DFT results

With r²SCAN, we obtain for rhombohedral Y8C3Se3S (R-3m) a compression modulus of 92 GPa.
Calculations on La2CoIn (P4/mmm) with r²SCAN yield an absorptive part of the interband relative permittivity at 0.5 eV of 41, an absorptive part of the interband relative permittivity at 0.75 eV of 25, an absorptive part of the interband relative permittivity at 1 eV of 24, an absorptive part of the interband relative permittivity at 1.25 eV of 29, an absorptive part of the interband relative permittivity at 1.5 eV of 29 and an absorptive part of the interband relative permittivity at 2 eV of 25.
Calculations on monoclinic SrFe(PO4)F2 (P21/c) with r2SCAN+U yield a B/G ratio of 2.17, a longitudinal elastic wave velocity (v_l) of 6.01 km s⁻¹, a transverse acoustic velocity of 3.21 km s⁻¹, an average elastic wave velocity v_m of 3.59 km s⁻¹, a Debye temperature of 465 K and a minimal lattice thermal conductivity (k_min) of 1.3 W m⁻¹ K⁻¹.
Calculations on cubic Mg6Ni7Al16 (Fm-3m) with r²SCAN yield a minimum Ni–Al interatomic distance of 2.44 Å and a minimum Mg–Al interatomic distance of 2.86 Å.
With r²SCAN, we obtain for KZn(HSO4)(SO4)·2H2O (P1) an effective mass of electrons of 0.54 m_0.
With r²SCAN, we obtain for Pt2AgGa (P4/mmm) a shear modulus G of 57.3 GPa, an E of 155 GPa, a Poisson's coefficient ν of 0.35, a ρ of 15.3 g cm⁻³, a bulk modulus of 177 GPa and a Ranganathan–Ostoja-Starzewski anisotropy index of 0.33.
With r2SCAN shifted to the HSE06 gap, we obtain for monoclinic CsTlSnO3 (C2/c) a refractive index at 589 nm normal to the bc plane of 1.95, a refractive index at 589 nm for light polarized along b of 2.07 and a real part of the refractive index for E ∥ c at 589 nm of 2.14.
Calculations on orthorhombic Cu3GeO4 (Pmn21) with r²SCAN yield a volume dependence of the magnetic moment, ∂ln m/∂ln V of 0.06 and a bulk modulus of 85.6 GPa.
With r2SCAN+rVV10, we obtain for orthorhombic K3ClF2 (Immm) an energy offset between the first and second valence bands of 0.22 eV.
Calculations on Li-aegirine (LiFeSi2O6) (C2/c) with r2SCAN+U yield a m_h* (∥ b) of 2.3 m_0, a m_h at 12° to [001] of 4.5 m_0 and an effective hole mass along a direction tilted 12° from the normal to the b–c plane of 12 m_0.
With r²SCAN, we obtain for orthorhombic Ti5Bi2As2 (Cmce) a Bader partial charge averaged over Ti sites of 1.19 e, a Bader partial charge averaged over Bi sites of -1.26 e and a Bader partial charge averaged over As sites of -1.72 e.
With r2SCAN+rVV10, we obtain for orthorhombic La3IrTe2 (Fddd) an atomic volume of 31.7 Å³ per atom.
Calculations on YCd2NpO6 (R3) with r2SCAN+U yield a Np-projected spin moment magnitude from a calculation with spin-orbit coupling of 1.75 μB and a total spin moment (SOC included) of 1.91 μB per formula unit.
With r2SCAN+rVV10, we obtain for monoclinic Ba2SrYSe4 (P2/m) a small-sphere absorption in water over the 400–700 nm range of 1.1 μm²/μm³ and a small-sphere absorption in water over the 700–1350 nm range of 22 μm²/μm³.
Calculations on Mg5Pt4In (P4/mmm) with r²SCAN yield a mean Mg Bader volume of 5.5 Å³, a mean Pt Bader volume of 27.1 Å³ and a mean In Bader volume of 31.8 Å³.
With r²SCAN, we obtain for orthorhombic LaRu2RhB2 (Cmmm) a Rh 4d electron count per atom (filled states) of 8.1, a band center ε_4d − E_F of occupied Rh states of -2.87 eV, a B 2p electron count per atom (filled states) of 2.3 and a band center ε_2p − E_F of occupied B states of -3.77 eV.
With r2SCAN+U, we obtain for tetragonal Rb3NpF8 (I4/mmm) a net magnetization of 0.10 T.
Calculations on cubic K2AgCuF6 (Fm-3m) with r²SCAN yield a ρ of 4.12 g cm⁻³.
Calculations on trigonal K3AmSb2O6 (P-3m1) with r²SCAN yield an E_f of -2.02 eV/atom.
Calculations on Ag8Te2S (C2/m) with r²SCAN yield an absorptive part of the interband relative permittivity at 3 eV of 9.2 and an absorptive part of the interband relative permittivity at 5 eV of 6.6.
Calculations on rhombohedral CsIn2NpI6 (R3) with r2SCAN+rVV10 shifted to the HSE06 gap yield a lowest photon energy with direct absorption coefficient α_dir ≥ 1 μm⁻¹ of 3.14 eV, a calculated absorption threshold measured from the band-gap energy of 0.47 eV, a lowest photon energy with direct absorption coefficient α_dir ≥ 10 μm⁻¹ of 3.97 eV, a 589 nm absorption coefficient due to k-conserving transitions of 0.00 per μm and an ideal PCE at 0.5 μm absorber thickness (direct transitions only) of 2.6 %.
With r²SCAN, we obtain for hexagonal Hf6CoAl2 (P-62m) a DOS at E_F of 1.02 per eV per atom.
Calculations on Ba2InAsSe5 (Cmc21) with r2SCAN+rVV10 yield a density of states effective mass for electrons of 1.5 m_0, an effective DOS N_c (T = 300 K) of 4.5e+19 cm⁻³, an energy of the next conduction band above the lowest one of 0.00 eV, an effective mass of a hole (m*_h) of 0.77 m_0, a m_h* (DOS) of 2.5 m_0 and a N_v at 300 K of 9.9e+19 cm⁻³.
Calculations on hexagonal MgZrPd (P-62m) with r²SCAN yield an absorptive part of the interband relative permittivity at 0.5 eV of 99, an absorptive part of the interband relative permittivity at 0.75 eV of 42, an absorptive part of the interband relative permittivity at 1 eV of 35, an absorptive part of the interband relative permittivity at 1.25 eV of 34, an absorptive part of the interband relative permittivity at 1.5 eV of 35 and an absorptive part of the interband relative permittivity at 2 eV of 18.